Pd₂Ga (#139), compare: structure / LDA against the same structure / energy in LDA above the lower structure in its try's report: 76 meV per atom
PuNi₂Ge₂ (#139) / r²SCAN / volume: 16.3 Å³ per atom